MnNi₂Pt₃ (Cmmm) by r2SCAN -> mean Bader basin volume (Mn) 9.8 Å³, mean Bader basin volume (Ni) 10.2 Å³, mean Bader basin volume (Pt) 17.3 Å³
Zn₅Ga₂Al (Pbam) by r2SCAN -> mean Bader basin volume (Zn) 14.9 Å³, mean Bader basin volume (Ga) 17.4 Å³, mean Bader basin volume (Al) 12.7 Å³